Formula & Space group & Case & Method & Remark & Result \\
\hline
densified amorphous SiO2 & - & reaction Si-O + NH3 → Si-NH2 + H-O of one molecule with one Si-O bond, at one 1.63 Å bond picked for a low product, with the attacked Si bonded to 4 O, and the leaving O to 2 Si at an angle of 138° to the bond & r2SCAN+rVV10 & the glass is a bond-switching model; other bonds change too & zero-point correction to the energy of the molecule beside the bond before it reacts (relative to the free gas and the empty glass) 0.19 eV; zero-point correction to the reaction energy (from the free gas and the empty glass) 0.16 eV \\
OH-covered monoclinic HfO$_2$(-111) (2.3 terminal OH nm⁻², 2.3 bridging OH nm⁻²) & - & band of the Hf-O stretch of O bonded to Hf and Si (one mode per cell) at the reacting site after the step O-H* + SiMe3Cl → O-SiMe3* + HCl, cell area 1.3 nm² & DFT-PBEsol & such values missed their lab check in r2SCAN+rVV10; the product may have lower forms; less sure, as it couples to atoms that were held & harmonic wavenumber 410 cm-1 \\
gas-phase protolysis MgCp2 + N2H4 → Mg(NH2NH)Cp + CpH & - & - & transition-state theory with Eckart tunneling on r2SCAN-D4//ωB97X-D3(BJ) & the same calculation in ωB97M-V missed its lab check on rates & log10 of the rate constant in cm³ molecule⁻¹ s⁻¹ (100 °C, high-pressure limit) -21.2; log10 of the rate constant in cm³ molecule⁻¹ s⁻¹ (200 °C, high-pressure limit) -19.6; log10 of the rate constant in cm³ molecule⁻¹ s⁻¹ (300 °C, high-pressure limit) -18.5; log10 of the rate constant in cm³ molecule⁻¹ s⁻¹ (400 °C, high-pressure limit) -17.7 \\
β-Ga$_2$O$_3$ & No. 12 & V$_{\mathrm{Ga}}$–S$_{\mathrm{O}}$ complex, 4 O around the Ga site (mean 1.84 Å) and 3 Ga around the O site (mean 1.87 Å), M = 0 μ_B for charge +3, 1 μ_B for charge +2 & DD-r2SCAN & it has rearranged away from the named sites; the same atoms are lower as another defect; one charge is never the lowest (negative U); the host also self-traps holes; such values missed their lab check & vertical emission energy if radiative (hole capture at charge +2) 2.40 eV \\
amorphous indium gallium zinc oxide with an atomic ratio of In:Ga:Zn = 1:1:4 & - & Zn atom (bonded to 4 O at 1.96 to 2.10 Å), undefected host, quenched structure no. 5 & LAK on r2SCAN geometries & such values missed their lab check; a learned potential made the glass & quadrupole coupling C_Q of ⁶⁷Zn 23.6 MHz \\
4H-SiC & - & V$_{\mathrm{C}}$–B$_{\mathrm{C}}$ complex, both on k sites of C, spin moment 1 μB in charge state 0 and 0 μB in charge state -1 & DFT-HSE06 & such barriers missed their lab check, and real ones can be far lower & classical capture barrier from the configuration-coordinate curves (electron capture at charge 0) 0.10 eV; Marcus capture barrier (electron capture at charge 0) 0.08 eV; Marcus capture barrier (hole capture at charge -1) 0.61 eV \\
Si(100)-(2×1), with one I on each dimer atom & - & etch step (*Si)2(*SiI)SiI + F2(g) → (*Si)2SiIF + *SiIF (F2 breaking the Si-Si dimer bond), 1.18 nm² cell & HSE06-D3(BJ)//r2SCAN+rVV10 & not checked against measurements; a ligand bridges two atoms, which the equation doesn't show; includes the strain of a crowded layer & reaction energy (from the separated reactants to the product) -5.85 eV \\
CuI adsorbed on the CH$_3$CH(CH$_2$)CH$_3$-precovered Al-terminated θ-CuAl$_2$(001) surface (3.4 CH$_3$CH(CH$_2$)CH$_3$/nm²) & - & surface cell area 1.46 nm² & rev-vdW-DF2 & this method missed its lab check on clean surfaces; the surface itself rearranges & adsorption energy (negative if bound) -3.25 eV; change in adsorption energy from the clean surface (positive if weaker) -0.06 eV \\
rupture of the Si–O linkage of Si(OH)$_3$–OSi(CH$_3$)$_3$ by aqueous H$_3$PO$_4$, as a cluster model of a silylated oxide or low-k film & - & plus 3 explicit H2O, etchant conc. 1 M, proceeding associatively & ωB97M-V/SMD//B3LYP-D4 & this method missed its lab check & Gibbs energy of the fourth transition state relative to the separated reactants (H transfer, 25 °C) 78.4 kJ/mol; Gibbs energy of the fourth intermediate relative to the separated reactants (adduct, 25 °C) 73.8 kJ/mol; Gibbs energy of the product complex relative to the separated reactants (25 °C) 27.3 kJ/mol \\
dissociation of adsorbed (CH$_3$)$_3$CNH$_2$ to adsorbed CH$_3$C(CH$_2$)(CH$_3$)NH$_2$ and H on Ru(0001) with 2.5 preadsorbed acetylacetonate ligands per nm² & - & 1.59 nm² cell, acac: acetylacetonate & harmonic transition-state theory on RPBE//rev-vdW-DF2 & may be too fast, as any rise to the separated fragments isn't counted; the reactant is unbound in this method, so this means little & log10 of the forward rate constant in s⁻¹ (200 °C) 11.5; log10 of the forward rate constant in s⁻¹ (300 °C) 11.6; log10 of the forward rate constant in s⁻¹ (400 °C) 11.7 \\
otherwise clean InP(111)A-2×2 & - & reaction C2H5* → H* + C2H4(g) (β-hydride elimination; the group's β H atom goes to a surface P atom that is bonded to its site) at two bonded surface atoms (In-C2H5 and bare P), 1.80 nm² cell & rev-vdW-DF2//r2SCAN+rVV10 & not checked against measurements; its electronic state is in doubt & activation barrier 1.24 eV \\
gaseous MoHCl2 & - & name: dichlorohydridomolybdenum & G0W0@ωB97X-D3(BJ)//ωB97X-D3(BJ) & not checked against measurements & binding energy of occupied level 7 (counted from the highest, with levels of like energy grouped) 12.6 eV; binding energy of occupied level 8 (counted from the highest, with levels of like energy grouped) 12.6 eV; binding energy of occupied level 9 (counted from the highest, with levels of like energy grouped) 13.1 eV; binding energy of occupied level 10 (counted from the highest, with levels of like energy grouped) 13.4 eV; binding energy of occupied level 11 (counted from the highest, with levels of like energy grouped) 13.7 eV; binding energy of occupied level 12 (counted from the highest, with levels of like energy grouped) 14.0 eV \\